First-principles data

[PBEsol (partly with r2SCAN force constants) + T-matrix and Boltzmann transport] bixbyite indium oxide (space group Ia-3), substitutional aluminum on the indium site, In site with S6 symmetry, neutral charge state, defect concentration 1 × 10²⁰ cm⁻³ (remark: the same calculation in r2SCAN missed its lab check): lattice thermal conductivity at 300 K (with only the defect's mass change) = 12.3 W/(m K), lattice thermal conductivity at 300 K (with only the defect's force-constant change) = 12.5 W/(m K)
[r2SCAN ΔSCF on r2SCAN+rVV10 geometries] pristine α-Al2O3(0001), C atom (bonded to 3 H and Ga, and to Al of the surface) of intact adsorbed GaMe3, adsorption density 0.73 nm⁻² (remark: its lab check passed, but had no case like this; at best metastable, as a reacted form is lower): core-level C 1s binding energy (from the vacuum level of the adsorbate-free surface, calibrated to one measured line) = 289.60 eV
[r2SCAN+rVV10] 180° DW on (010) in o-HfO2 (Pca21), with the tetragonal pattern reversed and the polar layers shifted by half a cell, strained across the polar axis by 0% along a and -3% along b (remark: not checked against measurements): change in polarization across the wall (with oxygen staying in its cation tetrahedron) = 118.8 μC/cm², expansion across the wall = 7 pm
[r2SCAN+rVV10] Si(111), with one H on each top Si atom, etch step (*Si)3SiH + CF3(g) → (*Si)3Si• + CHF3(g) (CF3• taking H), 1.15 nm² cell (remark: not checked against measurements): adsorption energy before reaction (negative if bound) = -0.18 eV, reaction energy (from the separated reactants to the separated products) = -1.13 eV, reaction energy (from the separated reactants to the adsorbed products, before desorption) = -1.30 eV, desorption energy of the gaseous product = 0.16 eV